Formula	Space group	Theory	Result
Sc2In2As3N	I4/mmm	DFT (r2SCAN)	formation energy from the elements -0.7 eV atom⁻¹
Mg2O3Zn	P-3m1	PBE0@PBE	calculated energy band gap 5.6 eV